With HSE06, we obtain for BaAs₂P (#12) a heat of formation of -0.75 eV per atom.
Calculations on the (112̄0) surface of MgPbSnSe₃ (#156) (thickness t = 6.2 Å) with LDA yield a valence band maximum below the vacuum level of 4.69 eV.
With SCAN+rVV10, we obtain for the (10-11) surface of Fe2Sb3 (R-3c) (10.4 Å film) a magnetization M of 0.78 μ_B/atom.
Calculations on the (110) surface of Y₂AgSe (#63) (thickness t = 11.7 Å) with HSEsol yield an E_vac − EF of 2.88 eV.
Calculations on a (101̄0) slab of TiPdIn (approx. thickness 8 Å, Zn instead of the outermost In) with optB88-vdW yield an E_vac − EF of 4.96 eV.
Calculations on Cd₂TaNbO₇ (#8) with SevenNet-l3i5 (machine-learned potential) yield a heat of formation of -2.13 eV per atom.
With r2SCAN+rVV10, we obtain for a substitutional vanadium impurity at the Mo site in Mo₃S₄ (#148) (sublattice concentration 1/12) (remark: doubtful: the moment doesn't fit the electron count, so bands are partly filled on this k-mesh) a total spin magnetic moment of the cell of 1.286 μB and a maximum site-projected spin moment of 1.086 μB.
With PET-OMat-S (machine-learned potential), we obtain for the (11-20) surface of Sc2TeSe (P-6m2) (5.8 Å film) a surface energy of 0.74 J/m2.
Calculations on PdNi₃GeSi (#156) with PBEsol yield a bulk modulus K of 202 GPa.
Calculations on Co₄Fe₄Pd₃PtNi₄ (#12) with PET-OMat-S (machine-learned potential) yield an atomic volume of 12.4 A^3/atom.
Calculations on a substitutional As impurity at the Si site (As_Si) (3-fold site) in Hf₃Cu₄Si₄ (#12) (sublattice concentration 1/12) with HSE12s yield a DOS near EF (about ±0.4 eV) of 0.323 states/eV per atom.
With PET-OMat-S+D3(BJ) (machine-learned potential), we obtain for ordered Sb₂Se₀.₅S₀.₅Te₂ (#6) a heat of formation of -0.17 eV per atom.
With PBEsol, we obtain for the (100) surface of ordered GaAs₀.₅Sb₀.₅ (#31) (thickness t = 6.2 Å) an E_vac − E_CBM of 4.77 eV.
Calculations on a substitutional Ti impurity at the Mn site (Ti_Mn) in ScMnPd₆ (#123) (sublattice concentration 1/4) with PBEsol yield a DOS near EF (about ±0.4 eV) of 0.766 states/eV per atom, a spin polarization near the Fermi level of 6.35 %, a total spin magnetic moment of the cell of 12.36 μB and a maximum site-projected spin moment of 3.854 μB.
Calculations on TiAlIr₂Co₈ (#115) with PBEsol yield an atomic volume of 11.7 A^3/atom.
With HSE06, we obtain for Fe substituting for Si (site 2 of 4) in Sn4Si4C5Ge3 (P1) (1 in 8) (remark: doubtful) a total spin magnetic moment of the cell of 2.482 μB.
With HSE06+D3, we obtain for a sheet of Hf3S2Se2Te2 (C2) (1 layer) a cleavage energy Ecl of 0.23 J/m2.
With MACE-MPA-0 (machine-learned potential), we obtain for Ba₃Al₂SnO₉ (#164) an arithmetic mean of the Voigt and Reuss shear moduli of 67.34 GPa, a polycrystalline Young's modulus (Hill) of 172.3 GPa, a single-crystal elastic constant C11 of 227.1 GPa, a single-crystal elastic constant C12 of 87.32 GPa, a single-crystal elastic constant C13 of 77.90 GPa and a single-crystal elastic constant C33 of 232.4 GPa.
Calculations on a substitutional P impurity at the N site (P_N) (site 2 of 3) in Hf₃Zr₄N₇ (#146) (sublattice concentration 1/14) with r2SCAN yield a DOS near EF (about ±0.4 eV) of 0.333 states/eV per atom.
With r2SCAN, we obtain for a neutral C vacancy (V_C) (next to 2 Si and 2 Ti) in TiSi₄C₅ (#44) (pure-element reservoirs, 50-atom supercell) a formation energy of 2.24 eV.
With PBEsol, we obtain for a (001) slab of Mn₃P (approx. thickness 9 Å, Cr instead of the outermost Mn) (remark: doubtful) an average distance from each atom to its closest neighbor of 2.267 angstrom, a thickness between the outermost atoms of 7.192 angstrom and a shortest interatomic distance between a substituted site and the remainder of the film of 2.349 angstrom.
Calculations on a neutral Cu interstitial in In4Al4As3Sb5 (Cm) (32-atom cell, from the pure elements) with r2SCAN yield a formation energy of 1.71 eV.
Calculations on a (001) slab of Sc₃Zr₂Co₂ (around 15 Å in thickness, indices relative to the ordered structure's axes) with PBEsol yield a DOS near EF (about ±0.2 eV) of 1.321 states/eV per atom.
Calculations on a (0001) slab of TaNb₂Co₉ (thickness t ≈ 12 Å (ordered-cell indices), Al substitution at the outermost Co sites) with PBEsol yield a DOS near EF (about ±0.2 eV) of 0.935 states/eV per atom, a spin polarization near the Fermi level of -5.68 % and a maximum site-projected spin moment of 0.211 μB.
With PET-OMat-S (machine-learned potential), we obtain for SrCa₅Zn₆ (#65) (remark: without LO-TO splitting) a highest optical phonon frequency at Γ of 175 cm^-1.
With HSE06, we obtain for the (010) surface of Ba₃Sr₂Pd (#71) (thickness t = 9.3 Å) an E_vac − EF of 2.42 eV.
With HISS, we obtain for a 2D slab of SnZnSSe (#156) (1-layer-thick film) a computed bandgap energy of 2.55 eV.
With WC, we obtain for neutral Au on the Cs site (Au_Cs) (site 1 of 3) in ordered Cs₁.₅Rb₀.₅AuP (#6) (pure-element reservoirs, 32-atom supercell) (remark: doubtful: it includes the strain energy of another functional's geometry) a formation energy of 0.58 eV.
With r2SCAN, we obtain for Ir₂PtNiAl₄ (#99) an a of 2.948 angstrom and a lattice parameter c of 12.20 angstrom.
Calculations on LaY₅Al₄ (#123) with PBEsol yield an atomic volume of 24.7 A^3/atom.
Calculations on substitutional Re (Re_Co) in α-Co (#194) (sublattice concentration 1/36) with PBEsol yield a DOS near EF (about ±0.4 eV) of 1.034 states/eV per atom, a spin polarization near the Fermi level of -35.00 %, a total spin magnetic moment of the cell of 50.89 μB and a maximum site-projected spin moment of 1.654 μB.
With PBEsol, we obtain for Mg₂YAg (#44) a bulk modulus K of 56 GPa.